Computed values

Compound, Case, Functional, Remark, Quadrupole coupling C_Q of ¹⁷O [MHz]
amorphous In-Ga-Zn-O (In:Ga:Zn = 2:1:1), "O atom (bonded to 1 In and 2 Ga; 3.49 Å from the defect) at an O vacancy (charge 0; the missing O was bonded to 1 In, 1 Ga and 1 Zn; nearest metals Ga at 1.5 Å, In at 1.9 Å, Zn at 2.5 Å, Ga at 3.4 Å and Zn at 3.5 Å)", HSE06 on r2SCAN geometries, such values missed their lab check; a learned potential made the glass, 5.30